With the Bethe-Salpeter equation (on r²SCAN's bands), we obtain for Pb3Zn3WO6(PO4)2 (space group P321) a binding energy of the lowest singlet exciton by the Bethe-Salpeter equation of 1.115 eV, a height of the first bright exciton above the lowest singlet of 83 meV, a separation of the lowest singlet from the first that isn't dark of 0.000 meV, a total oscillator strength of the first bright exciton of 0.13 per nm³, a best-polarised oscillator strength of the first bright exciton of 0.2 per nm³ and a height of the lowest singlet exciton above the lowest triplet of 373.9 meV.
With r²SCAN, we obtain for TiMn2Pt3Sb3 (space group Imm2) a density of 10.18 g/cm³, an energy above competing phases of -16 meV/atom, a cohesive energy of 4.70 eV/atom and a states at Fermi level of 0.20 per eV per atom.
Calculations on CsKPdH2 (space group Pnma) with r²SCAN yield a density of 3.66 g/cm³ and a cohesive energy of 2.37 eV/atom.
With r²SCAN+U+rVV10, we obtain for Cs2LiMoCl6 (space group P-3m1) a magnetic moment of 0.00 μB per atom.
Calculations on Ca2OsH6 (space group Fm-3m) with GGA-PBE yield a formation energy of -0.60 eV per atom.
With r²SCAN+rVV10, we obtain for BeSc(SH)3S (space group P1) a calculated least direct gap of 2.40 eV.
With r²SCAN+U, we obtain for MnO (space group P63/mmc) a largest atomic moment of 4.24 μB, a magnetisation of 0.00 T and a lead of parallel spins over the best other order of -89.2 meV per magnetic atom. When MnO (Fm-3m) is measured, the ordered moment is 4.58 μB (for Mn).
Calculations on SrPdGe3 (space group I4mm) with r²SCAN yield a volume of 20.6 Å³ per atom.
With GGA-PBE, we obtain for BaAuP (space group I41md) a volume of 25.9 Å³ per atom.
With a test of r²SCAN's magnetic order (no splitting calculated), we obtain for Mn3SeS2 (space group Immm) a mean altermagnetic splitting in HSE06 of 0.000 eV.
With PBEsol+DMFT at 600 K, we obtain for cubic perovskite SrMnO3 (double counting: following, kelvin: 600) a magnetic ions' share of the states at the poorer edge of the gap by DMFT, taken as 0 if there is no gap or a wide band sets it of 60 %.
Calculations on Na3BiMg2O6 (space group C2/m) with DD-r²SCANH with spin-orbit coupling yield a calculated band gap of 3.99 eV.
With r²SCAN, we obtain for Pt4ZnGa2Ge (space group P1) a magnetic moment of 0.00 μB per atom.
With GW (G0W0 from r²SCAN), we obtain for TlBa2NbO6 (space group Fm-3m) (start: r²SCAN) a calculated band gap of 3.94 eV.
Calculations on zincblende GaSb with r²SCAN+rVV10 yield a calculated band gap of 0.51 eV. Measurements on it find a band gap of 0.7 eV (cubic, 300 K).
Calculations on NaLi3N4 (space group Cmmm) with r²SCAN yield a density of 1.92 g/cm³, an energy above competing phases of 30 meV/atom, a cohesive energy of 3.40 eV/atom and a states at Fermi level of 0.20 per eV per atom.